Simulation summary

Crystal & Symmetry & Case & Theory & Remark & Result \\
\hline
α-quartz SiO₂ & - & pair made of a hafnium-for-silicon substitution and a hafnium-for-silicon substitution (Hf_Si–Hf_Si), lowest-energy configuration for each charge state & r²SCAN & the pair may not be bound; one charge would lose its carrier to a band; not checked against measurements & (0/+1) level relative to the valence band maximum -0.15 eV \\
InAlP₂ & P4̄m2, no. 115 & nickel interstitial (Niᵢ) & r²SCAN with HSE06 band edges & a lower state may be missing; less sure for a partly filled d or f shell; a charge may not be stable & (+1/+2) level relative to the valence band maximum 0.13 eV; (+1/+2) level's depth below the conduction band minimum 2.14 eV \\
GaAlSb₂ & P4̄m2, no. 115 & ruthenium-for-gallium substitution (Ru_Ga), chemically ordered alloy & HSE & spin-orbit coupling matters here, and is left out; less sure for a partly filled d or f shell; a charge may not be stable & (-2/-1) level relative to the valence band maximum 1.05 eV; (-2/-1) level's depth below the conduction band minimum 0.04 eV \\
Si & - & pair made of a substitutional gallium impurity and a substitutional sulfur impurity (Ga_Si–S_Si), lowest-energy configuration for each charge state & DD-r²SCAN & - & (0/+1) level relative to the valence band maximum 0.87 eV; d(ET − EV)/dp, +1/0 level -5 meV/GPa; d[EC − ε(+1/0)]/dP -12 meV/GPa \\
AlN & - & pair made of a sulfur-for-nitrogen substitution and a nitrogen vacancy defect (S_N–Vac_N), lowest-energy configuration for each charge state & HSE & not checked against measurements & (0/+1) level relative to the valence band maximum 4.04 eV; d(ET − EV)/dp, +1/0 level 8 meV/GPa; d[EC − ε(+1/0)]/dP 36 meV/GPa \\
ScAl7N8 & Cm & interstitial Au, an ordered alloy & DD-RSH-CAM & a lower state may be missing; spin-orbit coupling matters here, and is left out; less sure for a partly filled d or f shell; a charge may not be stable; the carriers may be the host's own; this method missed its lab check & (+3/+4) level relative to the valence band maximum 0.09 eV; (+3/+4) level's depth below the conduction band minimum 5.91 eV \\
Al₇BN₈ & Cm, no. 8 & cadmium-for-boron substitution (Cd_B), chemically ordered alloy & HSE & a charge may not be stable; the host's gap may be too narrow; not checked against measurements & (0/+1) level relative to the valence band maximum 0.00 eV; (0/+1) level's depth below the conduction band minimum 5.04 eV; (-1/0) level relative to the valence band maximum 0.66 eV; (-1/0) level's depth below the conduction band minimum 4.38 eV \\
Zr on Mo's site beside an adatom of H in free-standing monolayer 2H-MoTe2 & - & - & r²SCAN+rVV10 & the same atoms are lower as another defect; such values missed their lab check & (0/+1) level relative to the valence band maximum -0.17 eV; (0/+1) level's depth below the conduction band minimum 1.35 eV; vacuum-referenced (+1/0) charge transition level -5.25 eV; (-1/0) level relative to the valence band maximum 0.43 eV; (-1/0) level's depth below the conduction band minimum 0.74 eV; vacuum-referenced (0/-1) charge transition level -4.64 eV \\
α-Al₂O₃ & R3̄c, no. 167 & pair made of a gallium-for-aluminum substitution and a hydrogen interstitial (Ga_Al–Hᵢ), overall spin moment 0 μB when the defect charge is +1, 1 μB when it is 0, metastable arrangement when it is 0 & HISS & one charge is never the lowest (negative U); this method missed its lab check & (0/+1) level relative to the valence band maximum 7.75 eV; (0/+1) level's depth below the conduction band minimum 1.70 eV \\
zinc-blende AlP & - & gold-for-aluminum substitution (Au_Al) & DD-RSH-CAM & spin-orbit coupling matters here, and is left out; less sure for a partly filled d or f shell & (0/+1) level relative to the valence band maximum 0.29 eV; (0/+1) level's depth below the conduction band minimum 2.20 eV; (-1/0) level relative to the valence band maximum 1.12 eV; (-1/0) level's depth below the conduction band minimum 1.37 eV; (-2/-1) level relative to the valence band maximum 1.70 eV; (-2/-1) level's depth below the conduction band minimum 0.78 eV \\
m-HfO₂ & - & pair made of a titanium-for-hafnium substitution and a nitrogen interstitial (Ti_Hf–Nᵢ), overall spin moment 0 μB when the defect charge is +1, 1 μB when it is 0, metastable arrangement when it is 0 & DD-r²SCAN & one charge is never the lowest (negative U) & (0/+1) level relative to the valence band maximum 3.88 eV; (0/+1) level's depth below the conduction band minimum 2.70 eV \\
A-La₂O₃ & - & chromium-for-lanthanum substitution (Cr_La), total magnetic moment 0 μB for q = +3 and 1 μB for q = +2 & HSE & - & (+2/+3) level relative to the valence band maximum 0.95 eV; (+2/+3) level's depth below the conduction band minimum 4.28 eV \\